1. cubic F3 In1 (space group No. 221), on the lattice of ScF3: PBE0 calculated band gap 7.34 eV [expt.: unstrained F3 In1 (R-3c): band gap 8.2 eV]